With HSE06 at r²SCAN's lattice, we obtain for the N_O–Si_Hf complex in monoclinic hafnium oxide (charge state -1, 4-fold coordinated O site, C1 symmetry) an average Si–O bond length over 3 bonds to the defect Si of 1.672 Å and a d(N–Si) at the defect of 1.751 Å.